Calculated properties

| compound | case | theory | remark | H-Ge ICOHP (avg.), added H attached to 1 Ge [eV] | mean H-Ge bond order (ICOBI) for added H bonded to 1 Ge |
|---|---|---|---|---|---|
| Ge(111), with one H on each top Ge atom, after adsorbing 1.6 H per nm² | 1.25 nm² cell | r²SCAN+rVV10 | a rebuilt layer, which a real surface needn't reach; from a provisional projection | -6.01 | 0.90 |